Simulation summary

With DFT-HSE06, we obtain for monoclinic C9H18ClNO2 (space group P21) a calculated bandgap energy of 6.7 eV.